Calculated properties

We ran DFT (PBEsol) on ZrNi2Si2 (space group I4/mmm) (at 5 GPa) and found that its elastic stiffness coefficient c33 is 322.9 GPa, its elastic stiffness coefficient c44 is 112.7 GPa, its Poisson's ratio (Hill) is 0.301, its vL (polycrystal) is 7.042 km s⁻¹, its transverse acoustic velocity vT in polycrystalline form is 3.756 km s⁻¹ and its Debye characteristic temperature from elastic data is 530.2 K. When NaAgC2N2 (space group R-3m) is calculated with HSE06+BSE, the exciton binding energy (lowest direct state) is 1.062 eV, the spectral position of the lowest-energy bright exciton is 2.786 eV and the index of refraction at 589 nm (excitons included) is 2.160. We ran PBEsol+SOC on Fe3N2 (space group I4/mmm) (-0.75% uniaxial strain along [100]) (remark: not the ground state) and found that its magnetization M is 0.00 μB/atom. We ran r2SCAN+rVV10 on SrPdRuGe2 (space group I-4m2) and found that its V/N is 19.1 Å^3/atom.